NbIO4F2 in P1 by HSE06+D3(BJ) (remark: doubtful: the cell and its end members may not have kept one structure) → E_mix (ref. IO2F and NbO2F, both Cc) -6.739 meV atom⁻¹